1. Sc + In system (two neutral atoms in free space), lowest electronic state found, relative to the separate atoms: scalar-relativistic LDA (remark: not checked against measurements) two-body interaction energy at 0.7 Å separation 577.5 eV, two-body interaction energy at 0.8 Å separation 348.8 eV, two-body interaction energy at 0.9 Å separation 221.7 eV, two-body interaction energy at 1 Å separation 146.0 eV, two-body interaction energy at 1.1 Å separation 97.94 eV, two-body interaction energy at 1.2 Å separation 66.25 eV
2. P + Ge system (two neutral atoms in free space), lowest electronic state found, relative to the separate atoms: scalar-relativistic MP2 (remark: not checked against measurements) two-body interaction energy at 0.2 Å separation 9094.8 eV, two-body interaction energy at 0.25 Å separation 5680.3 eV, two-body interaction energy at 0.3 Å separation 3682.5 eV, two-body interaction energy at 0.35 Å separation 2481.6 eV, two-body interaction energy at 0.4 Å separation 1743.1 eV, two-body interaction energy at 0.45 Å separation 1271.2 eV
3. Se + Pd system (two neutral atoms in free space), lowest electronic state found, relative to the separate atoms: scalar-relativistic PBE0 (remark: not checked against measurements; the basis may hold a barely bound electron too tightly) two-body interaction energy at 0.35 Å separation 6426.5 eV
4. F + Te system (two neutral atoms in free space), lowest electronic state found, relative to the separate atoms: scalar-relativistic CCSD(T) (remark: not checked against measurements) two-body interaction energy at 0.5 Å separation 926.8 eV, two-body interaction energy at 0.6 Å separation 523.7 eV, two-body interaction energy at 0.7 Å separation 315.5 eV, two-body interaction energy at 0.8 Å separation 198.8 eV, two-body interaction energy at 0.9 Å separation 125.2 eV, two-body interaction energy at 1 Å separation 75.20 eV
5. Ag + Au system (two neutral atoms in free space), lowest electronic state found, relative to the separate atoms: scalar-relativistic CCSD(T) (remark: not checked against measurements) two-body interaction energy at 0.9 Å separation 467.1 eV, two-body interaction energy at 1 Å separation 296.9 eV, two-body interaction energy at 1.1 Å separation 192.0 eV, two-body interaction energy at 1.2 Å separation 125.4 eV, two-body interaction energy at 1.3 Å separation 81.48 eV, two-body interaction energy at 1.4 Å separation 52.85 eV
6. an isolated pair of neutral Li and Os atoms, lowest electronic state found, relative to the separate atoms: scalar-relativistic ωB97M-V (remark: not checked against measurements) two-body interaction energy at 0.4 Å separation 710.8 eV, two-body interaction energy at 0.45 Å separation 508.7 eV, two-body interaction energy at 0.5 Å separation 370.8 eV, two-body interaction energy at 0.6 Å separation 207.3 eV
7. an isolated pair of neutral C and K atoms, lowest electronic state found, relative to the separate atoms: scalar-relativistic ωB97M-V (remark: not checked against measurements) two-body interaction energy at 1.4 Å separation 4.961 eV, two-body interaction energy at 1.5 Å separation 3.395 eV, two-body interaction energy at 1.6 Å separation 2.235 eV, two-body interaction energy at 1.8 Å separation 0.496 eV, two-body interaction energy at 2 Å separation -1.076 eV, two-body interaction energy at 2.2 Å separation -1.867 eV
8. In + I system (two neutral atoms in free space), lowest electronic state found, relative to the separate atoms: scalar-relativistic r2SCAN (remark: not checked against measurements) two-body interaction energy at 2.4 Å separation -2.965 eV
9. an isolated pair of neutral He and Xe atoms, lowest electronic state found, relative to the separate atoms: scalar-relativistic PBE0 (remark: the same calculation in r2SCAN missed its lab check on noble gases' repulsion below 80 eV) two-body interaction energy at 0.1 Å separation 7221.2 eV, two-body interaction energy at 0.125 Å separation 5004.1 eV, two-body interaction energy at 0.15 Å separation 3668.7 eV, two-body interaction energy at 0.2 Å separation 2196.2 eV, two-body interaction energy at 0.25 Å separation 1411.1 eV, two-body interaction energy at 0.3 Å separation 945.2 eV
10. an isolated pair of neutral Ag and Sn atoms, lowest electronic state found, relative to the separate atoms: scalar-relativistic r2SCAN (remark: not checked against measurements) two-body interaction energy at 2.4 Å separation -1.660 eV
11. Ga + Te system (two neutral atoms in free space), lowest electronic state found, relative to the separate atoms: scalar-relativistic PBE0 (remark: not checked against measurements) two-body interaction energy at 0.3 Å separation 9719.6 eV, two-body interaction energy at 0.35 Å separation 6547.2 eV, two-body interaction energy at 0.45 Å separation 3264.2 eV, two-body interaction energy at 0.5 Å separation 2332.8 eV, two-body interaction energy at 0.6 Å separation 1290.1 eV, two-body interaction energy at 0.7 Å separation 768.2 eV
12. Be + Hg system (two neutral atoms in free space), lowest electronic state found, relative to the separate atoms: scalar-relativistic CCSD(T) (remark: not checked against measurements) two-body interaction energy at 0.15 Å separation 9239.6 eV, two-body interaction energy at 0.2 Å separation 5121.6 eV, two-body interaction energy at 0.3 Å separation 2090.7 eV, two-body interaction energy at 0.35 Å separation 1431.4 eV, two-body interaction energy at 0.4 Å separation 1005.1 eV, two-body interaction energy at 0.45 Å separation 724.5 eV
13. S + Br system (two neutral atoms in free space), lowest electronic state found, relative to the separate atoms: scalar-relativistic ωB97M-V (remark: not checked against measurements) two-body interaction energy at 0.2 Å separation 10459.2 eV, two-body interaction energy at 0.25 Å separation 6435.2 eV, two-body interaction energy at 0.3 Å separation 4175.1 eV, two-body interaction energy at 0.35 Å separation 2854.1 eV, two-body interaction energy at 0.4 Å separation 2045.1 eV, two-body interaction energy at 0.45 Å separation 1514.3 eV
14. F + Ti system (two neutral atoms in free space), lowest electronic state found, relative to the separate atoms: scalar-relativistic LDA (remark: not checked against measurements) two-body interaction energy at 0.4 Å separation 874.5 eV, two-body interaction energy at 0.45 Å separation 639.8 eV, two-body interaction energy at 0.5 Å separation 465.2 eV, two-body interaction energy at 0.6 Å separation 244.1 eV, two-body interaction energy at 0.7 Å separation 132.5 eV, two-body interaction energy at 0.8 Å separation 74.77 eV
15. Kr + In system (two neutral atoms in free space), lowest electronic state found, relative to the separate atoms: scalar-relativistic r2SCAN (remark: not checked against measurements) two-body interaction energy at 1.3 Å separation 63.63 eV, two-body interaction energy at 1.4 Å separation 44.12 eV, two-body interaction energy at 1.5 Å separation 30.79 eV, two-body interaction energy at 1.6 Å separation 21.58 eV, two-body interaction energy at 1.8 Å separation 10.72 eV, two-body interaction energy at 2 Å separation 5.393 eV
16. an isolated pair of neutral Rb and Zr atoms, lowest electronic state found, relative to the separate atoms: scalar-relativistic MP2 (remark: not checked against measurements) two-body interaction energy at 1.4 Å separation 43.55 eV, two-body interaction energy at 1.5 Å separation 30.14 eV, two-body interaction energy at 1.6 Å separation 20.86 eV, two-body interaction energy at 1.8 Å separation 9.839 eV, two-body interaction energy at 2 Å separation 4.612 eV, two-body interaction energy at 2.2 Å separation 2.165 eV
17. an isolated pair of neutral K and Pd atoms, lowest electronic state found, relative to the separate atoms: scalar-relativistic PBE0 (remark: not checked against measurements) two-body interaction energy at 2 Å separation 0.108 eV, two-body interaction energy at 2.2 Å separation -0.654 eV
18. Pd + Os system (two neutral atoms in free space), lowest electronic state found, relative to the separate atoms: scalar-relativistic Hartree-Fock (remark: not checked against measurements; lacks spin-orbit coupling, which matters here) two-body interaction energy at 1.8 Å separation 6.839 eV, two-body interaction energy at 2 Å separation 2.243 eV, two-body interaction energy at 2.2 Å separation 0.414 eV
19. Ne + Cl system (two neutral atoms in free space), lowest electronic state found, relative to the separate atoms: scalar-relativistic Hartree-Fock (remark: not checked against measurements) two-body interaction energy at 2.6 Å separation 0.126 eV, two-body interaction energy at 2.8 Å separation 0.057 eV
20. Sn + Pt system (two neutral atoms in free space), lowest electronic state found, relative to the separate atoms: scalar-relativistic MP2 (remark: not checked against measurements; lacks spin-orbit coupling, which matters here) two-body interaction energy at 1.8 Å separation 2.764 eV, two-body interaction energy at 2 Å separation -2.989 eV, two-body interaction energy at 2.2 Å separation -4.806 eV
21. As + Rh system (two neutral atoms in free space), lowest electronic state found, relative to the separate atoms: scalar-relativistic Hartree-Fock (remark: not checked against measurements) two-body interaction energy at 1.3 Å separation 41.86 eV, two-body interaction energy at 1.4 Å separation 26.31 eV, two-body interaction energy at 1.5 Å separation 16.60 eV, two-body interaction energy at 1.6 Å separation 10.55 eV, two-body interaction energy at 1.8 Å separation 3.920 eV, two-body interaction energy at 2 Å separation 1.259 eV
22. Al + Sb system (two neutral atoms in free space), lowest electronic state found, relative to the separate atoms: scalar-relativistic CCSD(T) (remark: not checked against measurements) two-body interaction energy at 1.2 Å separation 47.60 eV, two-body interaction energy at 1.3 Å separation 32.23 eV, two-body interaction energy at 1.4 Å separation 21.83 eV, two-body interaction energy at 1.5 Å separation 14.57 eV, two-body interaction energy at 1.6 Å separation 9.417 eV, two-body interaction energy at 1.8 Å separation 3.181 eV
23. N + Ga system (two neutral atoms in free space), lowest electronic state found, relative to the separate atoms: scalar-relativistic LDA (remark: not checked against measurements) two-body interaction energy at 1.5 Å separation -1.800 eV, two-body interaction energy at 1.6 Å separation -2.559 eV
24. an isolated pair of neutral K and Ir atoms, lowest electronic state found, relative to the separate atoms: scalar-relativistic Hartree-Fock (remark: not checked against measurements; lacks spin-orbit coupling, which matters here) two-body interaction energy at 1 Å separation 146.1 eV, two-body interaction energy at 1.1 Å separation 93.60 eV, two-body interaction energy at 1.2 Å separation 60.99 eV, two-body interaction energy at 1.3 Å separation 40.06 eV, two-body interaction energy at 1.4 Å separation 26.42 eV, two-body interaction energy at 1.5 Å separation 17.57 eV